Calculated properties

At the HSE06 on r2SCAN geometries level, an O atom (bonded to 3 Ga; 2.97 Å from the defect) at an O vacancy holding one H (charge -1; as H on metal; the missing O was bonded to 1 In, 1 Ga and 1 Zn; nearest metals Zn at 1.8 Å, In at 2.4 Å, Ga at 2.8 Å, In at 2.9 Å and Zn at 3.0 Å) in InGaZnO4 in a low-density amorphous state at 5.53 g/cm³ (remark: such values missed their lab check; a learned potential made the glass; metals trap two of the electrons, and in HSE06 such forms are almost never as stable as charge +1; includes a lasting rearrangement of the glass) shows a ¹⁷O QCC (C_Q) of -4.63 MHz.